Crystal, Symmetry, Case, Method, Result
Mg2Rh5SiB2, P4/mbm, -, r²SCAN, mass density 8.23 g/cm3; energy above the lowest-energy combination of other phases -101 meV per atom; crystal binding energy relative to isolated atoms 5.52 eV/atom; DOS(E_F) 0.18 per eV per atom
Al2SiTe, I-42d, -, HSE06, "calculated smallest direct band-gap energy E_g,dir 1.59 eV; calculated E_g (with SOC) 1.46 eV"
LiLa2FeO6, R-3, -, r²SCAN+U, ΔE_f -2.76 eV/atom
Ba3Ir2O7, I4/mmm, -, "r²SCAN, with faces that a learned potential relaxed and DFT didn't", energy of formation of a 5 nm nanocrystal based on surface slabs optimised with an ML potential instead of DFT -1.856 eV/atom
Ti5Mn7, P-3m1, (10-10) surface plane, r²SCAN, surface energy γ 2.11 J/m²
In4Sb3Se, I-42m, -, r²SCAN+rVV10, magnetic moment 0.00 μB per atom
BaSr2Y2Cu2PtO10, Cm, (11-1) surface plane, r²SCAN+rVV10, CBM depth below vacuum (semi-local functional) 2.85 eV; semilocal IP 4.28 eV
ScInTe3, R3m, -, r²SCAN, calculated band-gap energy 0.86 eV
Ti2AsPo2, R-3m, -, r²SCAN+rVV10, mass density 8.02 g/cm3; energy above the lowest-energy combination of other phases -16 meV per atom; crystal binding energy relative to isolated atoms 4.33 eV/atom; DOS(E_F) 0.48 per eV per atom
La2SnTe, C2/c, -, r²SCAN, ΔE_f -1.43 eV/atom
NaH2As3O9, P-1, -, DD-r²SCANH with spin-orbit coupling, calculated band-gap energy 7.16 eV
Cu2MgSnSe4, I-4, -, "derived from HSE06, and from the study of doping limits (r²SCAN, against HSE06's band edges)", separation of the n-type and p-type Fermi-level pinning energies 0.47 eV
magnesium tin nitride, Pna21, -, r²SCAN, mass density 5.10 g/cm3; energy above the lowest-energy combination of other phases -111 meV per atom; crystal binding energy relative to isolated atoms 4.14 eV/atom
Be7Cd8SnGe16P32, I-4, -, r²SCANh, magnetic moment 0.00 μB per atom
Ca4ReN4, P-1, -, r²SCAN, mass density 4.85 g/cm3; energy above the lowest-energy combination of other phases 76 meV per atom; crystal binding energy relative to isolated atoms 4.82 eV/atom
Mg8NbPd40Sb7, I4/mmm, -, r²SCAN, shear modulus G 49 GPa; E 132 GPa